Simulation summary

orthorhombic AgBiSF₂(100) slab (No. 63), 7.6-Å-thick slab by WC (remark: doubtful: it includes the strain energy of another functional's geometry) => surface formation energy 0.47 J m⁻²